Crystal, Space group, System, Method, Result
ordered YGa₁.₅Al₀.₅N₃, Cm, -, WC, orientationally averaged effective hole mass (harmonic average) 1.294 m_0
Fe₂ZrSi₂ (iron zirconium silicide), I4/mmm, ε_biax = +1.2% in the (001) plane, PBE, V/N 14.0 A^3/atom
MgCdSn2O6, R3, at 8 GPa, revPBE, computed minimum direct band gap 2.049 eV
ordered In₃.₅Al₀.₅N₃Sb, Pm, -, PET-OMat-S (machine-learned potential), wavenumber of the lowest-lying optical phonon at the Brillouin zone centre (negative if imaginary) 34.02 cm^-1
intermetallic Ta₃Ga₂, P4/mbm, -, optB88-vdW, D(E) averaged from about 0.2 eV below to about 0.2 eV above EF 0.344 states/eV per atom
Sn₂Si₃CGe₄, R3m, P = 6 GPa, r2SCAN, computed bandgap energy 0.00 eV
germanium carbide, P3m1, ε_biax = -3% in the (0001) plane, r2SCAN, a 3.129 Å; unit-cell parameter c 26.60 Å; density 6.231 g/cm3; average nearest-neighbor distance 1.933 Å; minimum distance from Ge to its nearest neighbors 1.933 Å; longest Ge–neighbour distance in the first coordination sphere 1.977 Å
Co₄Mn₄CN, P4/mmm, P = 1.5 GPa, HSE03, net spin moment 2.07 μ_B/atom